{"formula": "protolytic cleavage of a ligand from TaF5 by CH3C(O)OH yielding Ta(CH3C(O)O)F4 and HF in the gas phase", "xc": "ωB97M-V//ωB97X-D3(BJ)", "Eckart tunnelling correction κ for the highest-energy TS at 100 °C": 1, "Eckart tunnelling correction κ for the highest-energy TS at 200 °C": 1, "Eckart tunnelling correction κ for the highest-energy TS at 300 °C": 1, "Eckart tunnelling correction κ for the highest-energy TS at 400 °C": 1}
{"formula": "vapor-phase conversion of SiH(CH3)3 and NH2 into SiH(CH2)(CH3)2 and NH3 by an abstraction mechanism", "xc": "ωB97M-V//ωB97X-D3(BJ)", "Eckart tunnelling correction κ for the highest-energy TS at 100 °C": 9.4, "Eckart tunnelling correction κ for the highest-energy TS at 200 °C": 3.8, "Eckart tunnelling correction κ for the highest-energy TS at 300 °C": 2.5, "Eckart tunnelling correction κ for the highest-energy TS at 400 °C": 1.9}
{"formula": "gas-phase reaction Ru(C2H5)Cp(CO)2 + SiCl(OSiH3)3 → Ru(C2H5)Cl(CO)2 + Si(OSiH3)3(cyclo[CHCHCHCHCH])", "case": "second reactant: a molecular model of a chloride; surface modeled: silica", "xc": "ωB97M-V//ωB97X-D3(BJ)", "Eckart tunnelling correction κ for the highest-energy TS at 100 °C": 1, "Eckart tunnelling correction κ for the highest-energy TS at 200 °C": 1, "Eckart tunnelling correction κ for the highest-energy TS at 300 °C": 1, "Eckart tunnelling correction κ for the highest-energy TS at 400 °C": 1}
{"formula": "the gas-phase protolysis WH3F3 + H2 → WH4F2 + HF", "xc": "ωB97M-V//ωB97X-D3(BJ)", "Eckart tunnelling correction κ for the highest-energy TS at 100 °C": 1.1, "Eckart tunnelling correction κ for the highest-energy TS at 200 °C": 1, "Eckart tunnelling correction κ for the highest-energy TS at 300 °C": 1, "Eckart tunnelling correction κ for the highest-energy TS at 400 °C": 1}